Computed values

r2SCAN meta-GGA run on zinc blende Si0.5Ge0.5, P–B complex (P_Ge–B_Ge), an ordered alloy, charge 0, Cs symmetry, local vibrational mode: the 2nd highest of 10 finished: mode kinetic energy fraction on the defect B = 0.80, squared amplitude of the normalized mass-weighted eigenvector on a Si atom 2.10 Å from the defect B, largest of 3 such values = 0.08, squared amplitude of the normalized mass-weighted eigenvector on a Si atom 2.10 Å from the defect B, 2nd largest of 3 such values = 0.05, 3rd largest fractional contribution to the mode kinetic energy among the 3 Si neighbors 2.10 Å away from the B of the defect = 0.05, vibration angle of the defect's B atom from a ⟨100⟩ direction = 17 degrees
r2SCAN meta-GGA run on hexagonal lanthanum oxide in P-3m1, no. 164, vacancy–Al complex (V_O–Al_La), charge +2, at a 6-fold site of O, 4-fold site of O and a 4-fold site of O, C1 symmetry, local vibrational mode: the 3rd highest of 4, mainly a stretch of O-Al finished: fraction of the mode's kinetic energy on an O atom 1.81 Å from the defect's Al (larger fraction of 2 such atoms) = 0.48, mode kinetic energy fraction on the defect Al = 0.37, modal KE fraction (O neighbour, 1.82 Å from defect Al) = 0.03, mode kinetic energy fraction on O at 1.81 Å from the defect Al atom (lower value of 2 such neighbors) = 0.02, vibration angle of the defect's Al atom with respect to the c-axis = 85 degrees
r2SCAN meta-GGA run on HfSiO4 in I41/amd, Al on Si's site next to a vacancy of O, charge +1, Cs symmetry, local vibrational mode: the highest of 2, in a phonon gap finished: fraction of the mode's kinetic energy on an O atom 1.71 Å from the defect's Al (larger fraction of 2 such atoms) = 0.35, mode kinetic energy fraction on O at 1.71 Å from the defect Al atom (lower value of 2 such neighbors) = 0.22, mode kinetic energy fraction on the defect Al = 0.20
r2SCAN meta-GGA run on c-indium oxide, Al replacing In (Al_In), charge 0, S6 symmetry, local vibrational mode: the only one, in a phonon gap finished: E_kin(atom)/E_kin(mode) for O at 1.98 Å from the defect Al (rank 6 of 6 such atoms, largest share first) = 0.02, vibration angle of the defect's Al atom from a ⟨111⟩ direction = 1 degrees
r2SCAN meta-GGA run on germanium, N–N complex (N_Ge–N_Ge), at the measured lattice, charge 0, D3d symmetry, local vibrational mode: the highest of 3, shared by the defect's N and N, 2-fold degenerate (remark: the cell may be too small) finished: KE(N)/KE(mode) for one of the defect's two N atoms = 0.53, fractional contribution to the mode's kinetic energy from the defect's other nitrogen atom = 0.39, fractional contribution to the mode kinetic energy from a Ge neighbour 1.95 Å away from the N of the defect = 0.02
r2SCAN meta-GGA run on wurtzite GaN in P63mc, Fe on Ga's site next to Si on Ga's site, charge 0, C1 symmetry, local vibrational mode: the 2nd highest of 8, mainly a stretch of N-Si (remark: may lie within the host's longitudinal optical band) finished: fraction of the mode's kinetic energy on an N atom 1.79 Å from the defect's Si (larger fraction of 2 such atoms) = 0.49, mode kinetic energy fraction on the defect Si = 0.21, mode kinetic energy fraction on N at 1.79 Å from the defect Si atom (lower value of 2 such neighbors) = 0.05, vibration angle of the defect's Si atom with respect to the c-axis = 82 degrees
r2SCAN meta-GGA run on zinc selenide, Li–Li complex (Li_Zn–Li_Zn), charge 0, Cs symmetry, local vibrational mode: the 2nd highest of 4 finished: E_kin(atom)/E_kin(mode) for the defect Li farther from its nearest Se = 0.94, greater of the fractional contributions to the mode kinetic energy from the 2 Se neighbours 2.43 Å away from the Li of the defect = 0.03, fraction of the mode's kinetic energy on a Se atom 2.43 Å from the defect's Li atom (smaller fraction of 2 such atoms) = 0.03, angle of the motion from a ⟨110⟩ direction for the defect's Li with the longer distance to its nearest Se = 0 degrees
r2SCAN meta-GGA run on cubic yttrium oxide in Ia-3, no. 206, H–Ca complex (H_i–Ca_Y), charge 0, C1 symmetry, local vibrational mode: the 3rd highest of 3, a bend or wag of H across its bond to O finished: mode kinetic energy fraction on the defect H = 0.91, modal KE fraction (O neighbour, 0.98 Å from defect H) = 0.03, vibration angle of the defect's H atom from a ⟨110⟩ direction = 14 degrees
r2SCAN meta-GGA run on ferroelectric orthorhombic hafnium oxide, N–Mg complex (N_O–Mg_Hf), charge +2, at a 3-fold site of O, C1 symmetry, local vibrational mode: the highest of 2 finished: mode kinetic energy fraction on the defect N = 0.60, modal KE fraction (O neighbour, 1.35 Å from defect N) = 0.25, modal KE fraction (O neighbour, 1.37 Å from defect N) = 0.14
r2SCAN meta-GGA run on m-zirconia, F–Si complex (F_i–Si_Zr), charge -1, C1 symmetry, local vibrational mode: the 2nd highest of 4, mainly a stretch of O-Si finished: modal KE fraction (O neighbour, 1.59 Å from defect Si) = 0.47, mode kinetic energy fraction on the defect Si = 0.38, modal KE fraction (O neighbour, 1.60 Å from defect Si) = 0.08, mode kinetic energy fraction on the defect F = 0.04
r2SCAN meta-GGA run on zinc-blende InP in F-43m, P on In's site next to S on P's site, charge +1, C3v symmetry, local vibrational mode: the 2nd highest of 6 found about its light atoms (remark: further local modes may be missing) finished: mode kinetic energy fraction on the defect P = 0.27, mode kinetic energy fraction on the largest contributor of the 3 P neighbors 2.27 Å from the defect's P = 0.21, fraction of the mode's kinetic energy on one P atom 2.27 Å from the defect P (2nd largest among 3 such atoms) = 0.20, fraction of the mode's kinetic energy on one P atom 2.27 Å from the defect P (3rd largest among 3 such atoms) = 0.20, vibration angle of the defect's P atom from a ⟨111⟩ direction = 1 degrees
r2SCAN meta-GGA run on 2H-molybdenum disulfide in P6_3/mmc, no. 194, P–O complex (P_S–O_S), 2H polytype, at the measured lattice, charge -1, C3v symmetry, local vibrational mode: the highest of 3 finished: mode kinetic energy fraction on the defect O = 0.83, squared amplitude of the normalized mass-weighted eigenvector on a Mo atom 2.06 Å from the defect O, largest of 3 such values = 0.04, squared amplitude of the normalized mass-weighted eigenvector on a Mo atom 2.06 Å from the defect O, 2nd largest of 3 such values = 0.04, 3rd largest fractional contribution to the mode kinetic energy among the 3 Mo neighbors 2.06 Å away from the O of the defect = 0.04, mode kinetic energy fraction on the defect P = 0.03, vibration angle of the defect's O atom with respect to the c-axis = 0 degrees